{"compound": "monoclinic CaB2O4", "space_group": "C2/c, #15", "method": "r²SCAN", "formation energy [eV per atom]": -2.91, "experiment": "CaB2O4 (Pbcn): formation enthalpy -2031 kJ/mol, or -3.0071 eV/atom (298 K)"}
{"compound": "rhombohedral Ni12Zn2P7", "space_group": "R-3, #148", "method": "r²SCAN", "net magnetic moment [μB per atom]": 0.00}
{"compound": "orthorhombic NaAuSe", "space_group": "Pnma, #62", "method": "HSE06", "calculated band gap [eV]": 2.41}
{"compound": "Na2InPb", "space_group": "Pmmm", "method": "PBEsol", "density [g/cm³]": 5.74, "states at Fermi level [per eV per atom]": 0.42}
{"compound": "RbCu4HgP2", "space_group": "I4/mmm", "method": "r²SCAN", "calculated band gap [eV]": 0.00}
{"compound": "rhombohedral GeAs2Te4", "space_group": "R-3m, #166", "method": "r²SCAN", "density [g/cm³]": 6.07, "energy above competing phases [meV/atom]": 47, "cohesive energy [eV/atom]": 2.65, "experiment": "density 6.26 g/cm³ (trigonal, X-ray density)"}
{"compound": "tetragonal Be3WN4", "space_group": "I-42m, #121", "method": "DD-r2SCANH with spin-orbit coupling", "calculated band gap [eV]": 4.72}
{"compound": "orthorhombic PtI2", "space_group": "Pnnm, #58", "system": "temperature: 300, doping: 18", "method": "r2SCAN's bands with HSE06's correction to the gap (without spin-orbit coupling)", "calculated band gap of the bands used, negative for an overlap [eV]": 2.01}